Simulation summary

PBEsol+D3(BJ) run on AlAs6Ga3In2 in P31m, (10-10) surface plane, thickness t = 12.3 Å finished: calculated smallest direct gap = 0.989 eV
HSE06@PBE run on Mg3STe2 in P3m1, (11-20) surface, 10.9 Å film finished: calculated smallest direct gap = 3.085 eV